First-principles data

[r2SCAN+rVV10] tin(II) chloride phosphate (Sn2(PO4)Cl) (space group P2_1): formation energy = -1.9 eV per atom
[DFT-r2SCAN] LiRh2Al (space group Fm-3m), (110) surface: surface formation energy = 1.9 J/m^2
[DFT-r2SCAN] Ga2N (space group P3m1): D_calc = 6.07 g cm⁻³, E_compound − E_competing phases = 62 meV/atom, cohesive energy per atom = 3.86 eV per atom, electronic DOS g(EF) = 0.12 per eV per atom
[r2SCAN+U] CoMnAlO4 (space group Imma): G = 73 GPa, modulus of elasticity = 194 GPa
[r2SCAN+rVV10] Sc2S3 (space group Immm): formation energy = -2.2 eV per atom; vs lab value: Sc2S3 (Fddd): formation enthalpy = -1171.5 kJ/mol (298 K)
[r2SCAN+U] Ni3VO5 (space group Pca2_1): maximum magnetic moment on an individual atom = 1.69 μ_B, saturation magnetisation μ_0M_s = 0.00 T, lowest energy among non-FM spin configurations, referenced to FM = -51 meV per magnetic atom
[vdW-DF3-opt2] Pd3Sb2S6 (space group P-3m1): D_calc = 5.53 g cm⁻³, electronic DOS g(EF) = 0.17 per eV per atom
[r2SCAN+rVV10] Th2COTe (space group Cccm), (100) surface: E_vac − E_VBM = 5.4 eV